LAK on r2SCAN geometries gives an O atom (bonded to 3 In and 1 Zn; 3.23 Å from the defect) at an O vacancy with one H 3.3 Å away (charge -1; as H on metal; the missing O was bonded to 2 Ga and 1 Zn; the metals nearest to the vacant site are Ga at 1.6 Å, In at 2.0 Å, Ga at 2.2 Å, Zn at 3.3 Å and In at 3.7 Å) in amorphous In-Ga-Zn-O (In:Ga:Zn = 10:1:1) (remark: such values missed their lab check; a learned potential made the glass; it may ionize in a larger cell; metals trap two of the electrons, and in HSE06 such forms are almost never as stable as charge +1; includes a lasting rearrangement of the glass) a ¹⁷O quadrupole coupling C_Q (eQV_zz/h) of -2.60 MHz.
LAK on r2SCAN geometries gives an O atom (bonded to 1 In and 2 Ga; 2.55 Å from the defect) at an O vacancy with one H 3.2 Å away (charge -1; as H on metal; the missing O was bonded to 3 In and 1 Ga; the metals nearest to the vacant site are Ga at 1.7 Å, In at 1.8 Å, In at 2.5 Å, Ga at 3.6 Å and Ga at 3.7 Å) in amorphous indium-gallium oxide (1:1 In:Ga) (remark: such values missed their lab check; a learned potential made the glass; metals trap two of the electrons, and in HSE06 such forms are almost never as stable as charge +1) a ¹⁷O quadrupole coupling C_Q (eQV_zz/h) of 4.26 MHz.
LAK on r2SCAN geometries predicts that an O atom (bonded to 2 In and 2 Ga; 2.36 Å from the defect) at interstitial H (charge -1; as a hydroxyl; nearest metals Zn at 2.3 Å, Zn at 2.4 Å, Ga at 2.7 Å, Zn at 2.9 Å and Ga at 3.0 Å) in amorphous In-Ga-Zn oxide (In:Ga:Zn = 2:1:3) (remark: such values missed their lab check; a learned potential made the glass; it may ionize in a larger cell; metals trap two of the electrons, and in HSE06 such forms are almost never as stable as charge +1) has a ¹⁷O quadrupole coupling C_Q (eQV_zz/h) of -3.46 MHz.
HSE06 on r2SCAN geometries gives an O atom (bonded to 1 Ga and 2 Zn; 3.37 Å from the defect) at an O vacancy (charge 0; the missing O was bonded to 1 Ga and 2 Zn; nearest metals Ga at 1.5 Å, Zn at 1.5 Å, Zn at 1.8 Å, Ga at 3.1 Å and Zn at 3.2 Å) in amorphous gallium-zinc oxide (1:5 Ga:Zn) (remark: such values missed their lab check; a learned potential made the glass) a ¹⁷O quadrupole coupling C_Q (eQV_zz/h) of 4.94 MHz.
r2SCAN meta-GGA gives an O atom (bonded to 1 In and 2 Ga; 2.95 Å from the defect) at an O vacancy holding one H (charge -1; as H on metal; the missing O was bonded to 1 In and 2 Ga; nearest metals Ga at 1.7 Å, Ga at 1.9 Å, In at 2.2 Å, In at 3.2 Å and Ga at 3.5 Å) in amorphous In-Ga oxide (In:Ga = 1:2) (remark: such values missed their lab check; a learned potential made the glass; the structure isn't a minimum in HSE06; metals trap two of the electrons, and in HSE06 such forms are almost never as stable as charge +1) a ¹⁷O quadrupole coupling C_Q (eQV_zz/h) of 5.95 MHz and a quadrupole asymmetry parameter η of 0.07.
LAK on r2SCAN geometries predicts that an O atom (bonded to 2 In and 2 Zn; 3.05 Å from the defect) at an O vacancy holding two H (charge +2; as one H on metal and a hydroxyl; the missing O was bonded to 2 In, 1 Ga and 1 Zn; nearest metals In at 2.2 Å, Zn at 2.2 Å, In at 2.3 Å, Ga at 2.3 Å and In at 3.4 Å) in amorphous In-Ga-Zn-O (In:Ga:Zn = 5:1:3) (remark: such values missed their lab check; a learned potential made the glass) has a ¹⁷O quadrupole coupling C_Q (eQV_zz/h) of 3.20 MHz.
r2SCAN meta-GGA predicts that an O atom (bonded to 2 In and 1 Zn; 3.32 Å from the defect) at an O vacancy with one H 2.5 Å away (charge -1; as H on metal; the missing O was bonded to 4 In; the metals nearest to the vacant site are In at 1.9 Å, In at 2.0 Å, In at 2.5 Å, In at 2.7 Å and Ga at 3.6 Å) in amorphous InGaZnO4 of low density (5.53 g/cm³) (remark: such values missed their lab check; a learned potential made the glass; metals trap two of the electrons, and in HSE06 such forms are almost never as stable as charge +1; includes a lasting rearrangement of the glass) has a ¹⁷O quadrupole coupling C_Q (eQV_zz/h) of 4.65 MHz and a quadrupole asymmetry parameter η of 0.07.
HSE06 on r2SCAN geometries predicts that an O atom (bonded to 4 In; 3.24 Å from the defect) at interstitial H (charge -1; as a hydroxyl; nearest metals In at 2.5 Å, Zn at 2.5 Å, In at 2.6 Å, In at 2.7 Å and In at 3.0 Å) in amorphous indium-zinc oxide (2:1 In:Zn) (remark: such values missed their lab check; a learned potential made the glass; it may ionize in a larger cell; metals trap two of the electrons, and in HSE06 such forms are almost never as stable as charge +1) has a ¹⁷O quadrupole coupling C_Q (eQV_zz/h) of -1.63 MHz.
LAK on r2SCAN geometries predicts that an O atom (of a hydroxyl; neighbours In at 2.23 Å (which has 6 O), In at 2.24 Å (6 O), Zn at 2.34 Å (6 O); H at 0.974 Å; 0.97 Å from the defect) at interstitial H (charge +1; as a hydroxyl; nearest metals In at 2.4 Å, Zn at 2.5 Å, Zn at 2.6 Å, In at 2.6 Å and In at 2.6 Å) in amorphous In-Ga-Zn-O (In:Ga:Zn = 3:1:1) (remark: such values missed their lab check; a learned potential made the glass) has a ¹⁷O quadrupole coupling C_Q (eQV_zz/h) of -6.16 MHz and a quadrupole asymmetry parameter η of 0.11.
HSE06 on r2SCAN geometries predicts that an O atom (bonded to 1 In, 1 Ga and 2 Zn; 3.37 Å from the defect) at an O vacancy (charge +2; the missing O was bonded to 1 In, 1 Ga and 1 Zn; nearest metals Zn at 2.3 Å, In at 2.4 Å, Ga at 2.6 Å, In at 3.0 Å and In at 3.2 Å) in amorphous In-Ga-Zn-O (In:Ga:Zn = 2:3:1) (remark: such values missed their lab check; a learned potential made the glass; includes a lasting rearrangement of the glass; the sign means little, as η is near 1) has a ¹⁷O quadrupole coupling C_Q (eQV_zz/h) of -3.35 MHz.
LAK on r2SCAN geometries gives an O atom (neighbours Ga at 1.81 Å (which has 4 O), Ga at 1.92 Å (4 O), Zn at 2.05 Å (3 O); 2.45 Å from the defect) at interstitial H (charge -1; as H on metal; nearest metals Zn at 1.6 Å, Ga at 1.9 Å, Ga at 2.9 Å, Ga at 2.9 Å and Ga at 3.0 Å) in amorphous gallium-zinc oxide (2:1 Ga:Zn) (remark: such values missed their lab check; a learned potential made the glass; usually not the lowest form at this charge) a ¹⁷O quadrupole coupling C_Q (eQV_zz/h) of -3.82 MHz and a quadrupole asymmetry parameter η of 0.84.
r2SCAN with semicore states predicts that an O atom (bonded to 3 Ga at 1.84 to 1.93 Å) (the lower in coupling of 2 such) in amorphous gallium-zinc oxide (5:1 Ga:Zn) (sample 3, generated by quenching, no defect introduced) (remark: such values missed their lab check; a learned potential made the glass) has a ¹⁷O quadrupole coupling C_Q (eQV_zz/h) of 5.97 MHz.
r2SCAN meta-GGA predicts that an O atom (bonded to 4 Zn; 3.85 Å from the defect) at interstitial H (charge -1; as H on metal; nearest metals Zn at 1.8 Å, In at 2.0 Å, Zn at 2.8 Å, Zn at 3.0 Å and In at 3.0 Å) in amorphous indium-zinc oxide (1:2 In:Zn) (remark: such values missed their lab check; a learned potential made the glass; usually not the lowest form at this charge; the sign means little, as η is near 1) has a ¹⁷O quadrupole coupling C_Q (eQV_zz/h) of 1.97 MHz and a quadrupole asymmetry parameter η of 0.96.
r2SCAN meta-GGA predicts that an O atom (bonded to 2 Ga and 1 Zn; 3.60 Å from the defect) at interstitial H (charge +1; as a hydroxyl; nearest metals Zn at 2.5 Å, Ga at 2.5 Å, Zn at 2.5 Å, Zn at 2.6 Å and Ga at 2.8 Å) in amorphous gallium-zinc oxide (1:1 Ga:Zn) (remark: such values missed their lab check; a learned potential made the glass; includes a lasting rearrangement of the glass) has a ¹⁷O quadrupole coupling C_Q (eQV_zz/h) of -5.63 MHz and a quadrupole asymmetry parameter η of 0.33.
LAK on r2SCAN geometries gives an O atom (bonded to 3 Ga; 3.49 Å from the defect) (the higher in coupling of 2 such) at interstitial H (charge -1; as H on metal; nearest metals Ga at 1.7 Å, Ga at 1.9 Å, Ga at 2.8 Å, Ga at 3.2 Å and Ga at 3.3 Å) in amorphous Ga<sub>2</sub>O<sub>3</sub> (a-Ga<sub>2</sub>O<sub>3</sub>) (remark: such values missed their lab check; a learned potential made the glass; usually not the lowest form at this charge) a ¹⁷O quadrupole coupling C_Q (eQV_zz/h) of 5.01 MHz.
r2SCAN meta-GGA gives an O atom (bonded to 1 In, 1 Ga and 2 Zn; 2.89 Å from the defect) at an O vacancy holding two H (charge +2; as one H on metal and a hydroxyl; the missing O was bonded to 2 Ga and 2 Zn; nearest metals Zn at 1.5 Å, Ga at 1.9 Å, Zn at 2.2 Å, Ga at 2.3 Å and Ga at 3.3 Å) in amorphous In-Ga-Zn-O (In:Ga:Zn = 1:3:2) (remark: such values missed their lab check; a learned potential made the glass) a ¹⁷O quadrupole coupling C_Q (eQV_zz/h) of -3.00 MHz and a quadrupole asymmetry parameter η of 0.20.
LAK on r2SCAN geometries predicts that an O atom (bonded to 3 Ga; 3.14 Å from the defect) at an O vacancy (charge 0; the missing O was bonded to 3 Ga; nearest metals Ga at 1.4 Å, Ga at 1.7 Å, Ga at 2.1 Å, Ga at 3.1 Å and Ga at 3.6 Å) in amorphous indium-gallium oxide (1:5 In:Ga) (remark: such values missed their lab check; a learned potential made the glass) has a ¹⁷O quadrupole coupling C_Q (eQV_zz/h) of 5.33 MHz.
LAK on r2SCAN geometries predicts that an O atom (bonded to 1 Ga and 3 Zn; 3.49 Å from the defect) at interstitial H (charge -1; as a hydroxyl; nearest metals Zn at 2.5 Å, Ga at 2.5 Å, Zn at 2.5 Å, Ga at 2.7 Å and Zn at 3.0 Å) in amorphous In-Ga-Zn-O (In:Ga:Zn = 1:3:6) (remark: such values missed their lab check; a learned potential made the glass; metals trap two of the electrons, and in HSE06 such forms are almost never as stable as charge +1; includes a lasting rearrangement of the glass) has a ¹⁷O quadrupole coupling C_Q (eQV_zz/h) of 3.31 MHz.
r2SCAN meta-GGA gives an O atom (bonded to 2 In and 1 Ga; 3.36 Å from the defect) at an O vacancy holding two H (charge 0; as two H on metals; the missing O was bonded to 2 In and 1 Ga; nearest metals Ga at 1.9 Å, In at 2.0 Å, In at 2.1 Å, In at 3.4 Å and In at 3.8 Å) in amorphous indium-gallium oxide (2:1 In:Ga) (remark: such values missed their lab check; a learned potential made the glass; the structure isn't a minimum in HSE06; includes a lasting rearrangement of the glass) a ¹⁷O quadrupole coupling C_Q (eQV_zz/h) of 4.60 MHz and a quadrupole asymmetry parameter η of 0.49.
HSE06 on r2SCAN geometries predicts that an O atom (bonded to 2 Ga and 2 Zn; 3.90 Å from the defect) at an O vacancy (charge +2; the missing O was bonded to 2 In and 1 Zn; nearest metals In at 2.3 Å, Zn at 2.6 Å, Zn at 2.8 Å, In at 2.9 Å and Zn at 3.2 Å) in amorphous In-Ga-Zn-O (In:Ga:Zn = 2:1:2) (remark: such values missed their lab check; a learned potential made the glass) has a ¹⁷O quadrupole coupling C_Q (eQV_zz/h) of 1.70 MHz.
LAK on r2SCAN geometries gives an O atom (bonded to 4 In at 2.11 to 2.44 Å) in amorphous indium-zinc oxide (5:1 In:Zn) (sample 4, generated by quenching, no defect introduced) (remark: such values missed their lab check; a learned potential made the glass) a ¹⁷O quadrupole coupling C_Q (eQV_zz/h) of 1.94 MHz.
LAK on r2SCAN geometries gives an O atom (bonded to 3 In; 2.94 Å from the defect) at an O vacancy holding one H (charge -1; as H on metal; the missing O was bonded to 2 In and 1 Ga; nearest metals In at 1.8 Å, In at 1.8 Å, Ga at 2.1 Å, In at 3.1 Å and Ga at 3.2 Å) in amorphous In-Ga-Zn oxide (In:Ga:Zn = 4:2:3) (remark: such values missed their lab check; a learned potential made the glass; it may ionize in a larger cell; metals trap two of the electrons, and in HSE06 such forms are almost never as stable as charge +1) a ¹⁷O quadrupole coupling C_Q (eQV_zz/h) of 4.68 MHz.
LAK on r2SCAN geometries predicts that an O atom (neighbours In at 2.18 Å (which has 5 O), In at 2.26 Å (6 O), In at 2.28 Å (6 O), In at 2.32 Å (5 O); 2.53 Å from the defect) at an O vacancy (charge +2; the missing O was bonded to 4 In; nearest metals In at 2.3 Å, In at 2.4 Å, In at 2.6 Å, In at 2.7 Å and Ga at 3.3 Å) in amorphous In-Ga-Zn-O (In:Ga:Zn = 3:2:1) (remark: such values missed their lab check; a learned potential made the glass; the structure isn't a minimum in HSE06) has a ¹⁷O quadrupole coupling C_Q (eQV_zz/h) of 4.39 MHz and a quadrupole asymmetry parameter η of 0.23.
r2SCAN with semicore states gives an O atom (bonded to 4 In at 2.10 to 2.23 Å) in amorphous indium-gallium oxide (3:1 In:Ga) (sample 8, generated by quenching, no defect introduced) (remark: such values missed their lab check; a learned potential made the glass) a ¹⁷O quadrupole coupling C_Q (eQV_zz/h) of -2.61 MHz.